Simulation summary

When wurtzite ZnO ((0001) film at -2% biaxial strain, lowest unconstrained path found for polarization reversal in 48 formula units) is calculated with DFT (LDA) (remark: not checked against measurements), the polarization reversal barrier is 79.7 meV per formula unit. When the oxygen–oxygen complex (O_i–O_i) in m-HfO2 (charge state +1, 3-fold coordinated O site, C1 symmetry) is calculated with RPBE at r2SCAN's lattice, the d_min(O–O) at the defect is 1.423 Å and the bond length O-O (the 2nd shortest at the defect) is 1.496 Å.